First-principles data

According to HSE06 hybrid DFT, Ta5WPt2 (space group P-4m2) (remark: doubtful: it includes the strain energy of another functional's geometry) has an energy of mixing from W3Pt and Ta3Pt in the Pm-3n structure of -13.17 meV/atom.
According to r2SCAN meta-GGA, a (11-20)-oriented surface of MgCd3SeTe3 (space group P3m1) (11.3 Å thick) has an electron affinity of 3.80 eV.
According to DFT (PBEsol), neutral antisite cobalt on the zirconium sublattice (next to 8 Co and 6 Zr) in Zr3Co2Zn (space group P4/mmm) (24-site supercell) has a density of states within about 0.4 eV of the Fermi level of 0.929 states/eV per atom, a spin polarisation near the Fermi level of 6.70 %, a net spin moment of the cell of 0.241 μB and a largest spin moment on one atom of 0.898 μB.
According to SCAN+rVV10, substitutional iron on the iridium site in half-Heusler ZrIrAs (on 1 of 8 sublattice sites) has a net spin moment of the cell of 0.999 μB and a largest spin moment on one atom of 1.167 μB.
According to DFT-LDA, a (001)-oriented surface of CrRh2Te4 (space group C2/m) (17.8 Å thick) has a magnetic moment of 0.36 μB per atom.
According to rev-vdW-DF2, Ag4Ga4Se7S (space group P1) (remark: doubtful: it includes the strain energy of another functional's geometry) has a formation energy of -0.42 eV per atom.
At the MACE-MPA-0 (machine-learned potential) level, a neutral vacant gold site in CaAuCuGe2 (space group I-4m2) (25-atom supercell, referenced to the pure elements) shows a formation energy of 0.53 eV.
According to r2SCAN meta-GGA, Zr5ScFe4Cu2 (space group I4/mmm) has a formation energy of -0.04 eV per atom.
At the r2SCAN+rVV10 level, Ni substituting for Ga in zinc-blende GaN (space group F-43m) (1 in 16) shows a net spin moment of the cell of 3 μB and a largest spin moment on one atom of 1.749 μB.
According to PET-OMat-S (machine-learned potential), neutral antisite silver on the silicon sublattice in SrAgSi (space group P63/mmc) (24-atom supercell, referenced to the pure elements) has a formation energy of 0.18 eV.
At the HSE06 hybrid DFT level, a (110)-oriented surface of Zr2PdAl (space group P4/mmm) (10.6 Å thick) shows a work function of 3.86 eV.
According to r2SCAN meta-GGA, a (010)-oriented surface of Pd3Ge (space group Pnma) (7.8 Å thick) has a surface energy of 1.63 J/m².
According to HSE06+D3(BJ), ZrSi3S8 (space group P-3m1) (remark: doubtful: it includes the strain energy of another functional's geometry) has a formation energy of -0.92 eV per atom.
At the DFT (PBEsol) level, a neutral vacant niobium site (site 1 of 2) in niobium gallium carbide (space group R3m) (28-site supercell) shows a density of states within about 0.4 eV of the Fermi level of 0.369 states/eV per atom.
At the HISS level, substitutional arsenic on the phosphorus site in SrSnP2O8 (space group C2/m) (on 1 of 6 sublattice sites) shows a theoretical widest gap near the Fermi level of 6.653 eV and a theoretical gap between filled and empty levels of 6.653 eV. In experiments on undoped SrSnP2O8 (phase not stated), the optical gap is 3.76 eV (UV absorption edge, UV-Vis absorption).
At the vdW-DF3-opt1 level, Zr6ON (space group P312) shows a density of states within about 0.4 eV of the Fermi level of 0.733 states/eV per atom and an energy of mixing from Zr3O and Zr3N in the P-31c structure of -1.669 meV/atom.
According to DFT-LDA, an ultrathin sheet of germanium monoxide (space group Imm2) (1-layer) has a hole mass (harmonic mean over directions) of 2.763 m_e.
At the PBEsol+DMFT level, CoCuIn3 (space group P3m1) shows a largest lasting moment of a d shell in the paramagnet of 0.206 μB, a largest instantaneous moment of a d shell of 1.394 μB and a mass enhancement of the quasiparticles of 1.353.
According to HSE12s, ZrPdIn5 (space group P4/mmm) has a density of states within about 0.4 eV of the Fermi level of 0.395 states/eV per atom.
At the r2SCAN meta-GGA level, a (10-10)-oriented surface of La3ZnIn2 (space group P-3m1) (14.1 Å thick) shows a density of states within about 0.2 eV of the Fermi level of 0.859 states/eV per atom.
At the r2SCAN+SOC level, the (001) surface of Sc5Ga2N7 (space group C2/m) (13.7 Å film) shows an ionization energy of 3.75 eV.
According to DFT (PBEsol), K2MgZrSeS3 (space group Pm) (remark: doubtful) has a hole mass (harmonic mean over directions) of 0.685 m_e.
At the N12 level, CdCu5As2S6Se2 (space group Pm) (two solute atoms far from each other) shows a density of states within about 0.4 eV of the Fermi level of 0.327 states/eV per atom.
At the r2SCAN meta-GGA level, the (10-10) surface of V3Mo3Sb2 (space group R32) (10.1 Å film) shows a theoretical band gap of 0.00 eV.